Simulation summary

Within r2SCAN meta-GGA, an O atom (bonded to 1 In, 1 Ga and 1 Zn; to 1 In, 1 Ga and 2 Zn without the defect; 2.65 Å from the defect) at two interstitial H from a split H2 (charge 0; as one H on metal and a hydroxyl; the metals nearest to either H are Zn at 1.6 Å, Zn at 1.9 Å, Ga at 2.3 Å, Zn at 2.5 Å and In at 2.7 Å) in amorphous indium gallium zinc oxide with an atomic ratio of In:Ga:Zn = 3:1:2 (remark: not checked against measurements; a learned potential made the glass; includes a lasting rearrangement of the glass; with the core hole its sign may differ) is found to have an initial-state O 1s core-level binding energy shift relative to the O average in the defect-free film of 0.17 eV and an initial-state chemical shift of the O 1s XPS binding energy from the same atom's defect-free value of -0.42 eV.
Within r2SCAN meta-GGA, an O atom (bonded to 3 Ga; 2.36 Å from the defect) at an O vacancy with two H 2.2 and 4.7 Å away (charge +2; as one H on metal and a hydroxyl; the missing O was bonded to 2 In, 1 Ga and 1 Zn; the metals nearest to the vacant site are Zn at 2.0 Å, Ga at 2.1 Å, In at 2.5 Å, In at 2.9 Å and Ga at 3.2 Å) in amorphous In-Ga-Zn oxide (In:Ga:Zn = 1:2:1) (remark: not checked against measurements; a learned potential made the glass; without the cell's charged background, about 0.2 eV higher per unit of positive charge; with the core hole its sign may differ) is found to have an initial-state O 1s core-level binding energy shift relative to the O average in the defect-free film of 0.77 eV and an initial-state chemical shift of the O 1s XPS binding energy from the same atom's defect-free value of 0.10 eV.
Within r2SCAN meta-GGA, an O atom (bonded to 1 Ga and 2 Zn; 3.57 Å from the defect) at an O vacancy holding one H (charge +1; as H on metal; the missing O was bonded to 2 Ga and 1 Zn; nearest metals Ga at 1.5 Å, Ga at 2.1 Å, Zn at 2.3 Å, Ga at 3.3 Å and Ga at 3.4 Å) in Ga-Zn-O in the amorphous phase (Ga:Zn at. ratio 1:1) (remark: not checked against measurements; a learned potential made the glass; without the cell's charged background, about 0.2 eV higher per unit of positive charge; with the core hole its sign may differ) is found to have an initial-state O 1s core-level binding energy shift relative to the O average in the defect-free film of -0.31 eV and an initial-state chemical shift of the O 1s XPS binding energy from the same atom's defect-free value of -0.18 eV.
An O atom (bonded to 2 In and 2 Zn; 2.88 Å from the defect) at interstitial H (charge -1; as H on metal; nearest metals Zn at 1.7 Å, In at 1.9 Å, Zn at 2.9 Å, Zn at 3.3 Å and Zn at 3.4 Å) in In-Zn-O in the amorphous phase (In:Zn at. ratio 1:1) was studied in r2SCAN meta-GGA (remark: not checked against measurements; a learned potential made the glass; usually not the lowest form at this charge; includes a lasting rearrangement of the glass; without the cell's charged background, about 0.2 eV higher per unit of positive charge; with the core hole its sign may differ), where its initial-state O 1s core-level binding energy shift relative to the O average in the defect-free film equals 0.34 eV and its initial-state chemical shift of the O 1s XPS binding energy from the same atom's defect-free value equals -0.10 eV.